Simulation summary

Sn diffusion along the Σ3 (112)[1-10] symmetric tilt grain boundary in bcc Mo was studied in DFT (PBEsol) (remark: the same calculation in r2SCAN missed its lab check), where its migration barrier of the Sn_Mo–V_Mo complex in the [1-10] direction equals 1.75 eV and its migration barrier of the Sn_Mo–V_Mo complex in the [11-1] direction equals 1.46 eV.